First-principles data

thermal ALD of PtSi on Si-terminated PtSi(011) (axes b < a < c) from Pt(CH3)3Cp, then SiH3N(CH3)2 (doses: 10 Pa for 2 s then 100 Pa for 10 s, with 5 s purges) was studied in a mean-field microkinetic model on RPBE//rev-vdW-DF2 (worse than guessing on published processes) (remark: this model missed its lab check; the model has no sink for the precursor's carbon, so any that stays limits growth; saturation is unsure, as dense layers rebuild the surface; no growth of PtSi; that may be false, as this functional puts deposition too far uphill), where its net Pt GPC at 100 °C equals 0.00 atoms/nm², its net Si GPC at 100 °C equals 0.00 atoms/nm², its net Pt GPC at 200 °C equals 0.00 atoms/nm², its net Si GPC at 200 °C equals 0.00 atoms/nm², its net Pt GPC at 300 °C equals 0.00 atoms/nm² and its net Si GPC at 300 °C equals 0.00 atoms/nm².